crystal, space group, method, L*, a*, CIELAB yellow-blue coordinate b*, chroma C*
La2Ni4InGe3, "P-4m2, no. 115", r²SCAN, 74, 1, 8, 8
Sr4YS5, I4/m, r2SCAN+rVV10, 34, -4, -12, 13
WFe2B4, "Immm, no. 71", r²SCAN, 78, 0.00, 3, 3
Hf6CN5, "C2/m, no. 12", r²SCAN, 96, -5, 16, 16
Sc3ZrNi4, "R-3m, no. 166", r²SCAN, 68, 0.00, -3, 3
quadruple perovskite CaCu3Fe4O12, "Im-3, no. 204", r2SCAN+U, 59, 2, -2, 3
TiV4Mn5, "P4/mmm, no. 123", r²SCAN, 74, 1, -1, 2
MgHf2Mo, "P4/mmm, no. 123", r²SCAN, 75, 4, 2, 4
Sr3Ir2In3, "C2/m, no. 12", r²SCAN, 74, 5, 5, 7
LaMg12, "I4/mmm, no. 139", r²SCAN, 90, 3, 0.00, 3
CaAu2Al, "R-3m, no. 166", r²SCAN, 84, -3, 17, 18
AgAu6Zn2, "P-62m, no. 189", r²SCAN, 87, -2, 12, 12
ErPt2 Laves phase, -, r²SCAN, 82, -6, -5, 8
La2Ir3AgSn4, "P-4m2, no. 115", r²SCAN, 73, 2, 5, 5
Ba2AuBi2, "C2/m, no. 12", r2SCAN+rVV10, 72, 0.00, 2, 2
Pd4Pt3Cu2, C2/m, r²SCAN, 86, 0.00, 4, 4
Y2Ir4Ge3Si, "P-4m2, no. 115", r²SCAN, 76, -1, 6, 7
ScNi4Sb, "F-43m, no. 216", r²SCAN, 83, -2, -1, 2
Sr2Zn3GaSn4, "P-4m2, no. 115", r²SCAN, 80, 1, -1, 1
LaCu2Al9, "I41/amd, no. 141", r²SCAN, 90, 1, 5, 5
Ti5Ge3, "P63/mcm, no. 193", r²SCAN, 78, 1, 7, 7
CaSc2Zn3, "P4/mmm, no. 123", r²SCAN, 74, -1, -1, 1
La2RhAgAu, P21/m, r²SCAN, 75, 1, -1, 1
Ca5Cu2Au, "I4/mcm, no. 140", r²SCAN, 86, 0.00, 5, 5
RbAu2Tl2, "C2/m, no. 12", r²SCAN, 75, 7, 1, 7
Y3Te2S, "P-3m1, no. 164", r2SCAN+rVV10, 63, 11, 22, 24
Ni6GeSb, "Pmm2, no. 25", r²SCAN, 78, 0.00, 11, 11
Ti2ZnGa, "Fm-3m, no. 225", r²SCAN, 77, 1, 6, 6
Ca5In2Ga2, "Cmce, no. 64", r²SCAN, 80, -2, -2, 3
In4Se, "I4/m, no. 87", r2SCAN+rVV10, 87, -1, -1, 2
kappa-phase Zr9Mo4O3, -, r²SCAN, 80, 0.00, 1, 1
Au5GaAl, "Imma, no. 74", r²SCAN, 91, 0.00, 7, 7